Computed values

Compound	Symmetry	System	Method	Result
rhombohedral Ba3Pt2Sb2	R-3m, No. 166	-	r²SCAN+rVV10	density 6.76 g/cm³; energy above competing phases 119 meV/atom; cohesive energy 4.50 eV/atom; states at Fermi level 0.47 per eV per atom
cubic MgPtGa2	F-43m, No. 216	-	r2SCAN meta-GGA	density 9.19 g/cm³; cohesive energy 3.59 eV/atom; states at Fermi level 0.401 per eV per atom
Li3FeF6	R3	transition: Néel	r²SCAN+U fit to orders, Monte Carlo	Néel temperature by the fit to orders 2 K
AcGaO	Cmcm	-	r²SCAN+rVV10	ratio of the second-greatest to the greatest of the three principal plasma energies 0.99
NaDyPb2	P4/mmm	-	r2SCAN meta-GGA	volume 28.1 Å³/atom
rhombohedral HgSn(BO3)2	R-3, No. 148	-	r2SCAN meta-GGA	hole mass in the heaviest direction 4.26 mₑ; holes' distance to the next band at their edge 0.66 eV; least vertical distance from the electrons' band to the next, near its edge 3.31 eV; holes' least distance to the next band, among the states near their edge 0.27 eV
orthorhombic KCuBeSiSe4	Ama2, No. 40	-	r²SCAN+rVV10	holes' distance to the next band at their edge 0.92 eV; electrons' least distance to the next band, among the states near their edge 0.59 eV; holes' least distance to the next band, among the states near their edge 0.54 eV
iridarsenite (IrAs2)	-	-	r2SCAN meta-GGA	formation energy -0.56 eV/atom
Na2ThTi3O9	P-3c1	-	r2SCAN meta-GGA	net magnetic moment 0.00 μB/atom
hexagonal K3Ba3SbP2	P-62m, No. 189	-	r²SCAN+rVV10	density 3.77 g/cm³; energy above competing phases 90 meV/atom; cohesive energy 3.00 eV/atom
Na2Nb2O5F2	I41md	-	HSE06 hybrid DFT	computed band gap 4.84 eV
NaMg4(AsO4)3	I-42d	-	r2SCAN meta-GGA	largest coupling of a longitudinal thickness vibration 0.2 %; largest longitudinal piezoelectric strain coefficient 1.2 pC/N; largest longitudinal piezoelectric stress coefficient 0.18 C/m²; largest transverse coefficient e31,f of a clamped film 0.17 C/m²; largest longitudinal piezoelectric voltage coefficient 18.4 mV m/N; largest harvesting figure e31,f²/ε 0.4 GPa
GaGeTe	R-3m	-	HSE06 hybrid DFT	computed band gap 0.89 eV
orthorhombic ScPd3Au	Cmmm, No. 65	-	DFT (PBEsol)	volume 15.6 Å³/atom
ZnAu2O4	I41/a	-	r2SCAN meta-GGA	density 10.38 g/cm³; energy above competing phases 11 meV/atom; cohesive energy 3.37 eV/atom
Sc3CuC4	Immm	-	r2SCAN meta-GGA	width of the hyperbolic range of photon energy 0.00 eV; chroma C* 10; lightness L* 69; redness a* 6; yellowness b* 8; least plasma energy over polarisations 2.33 eV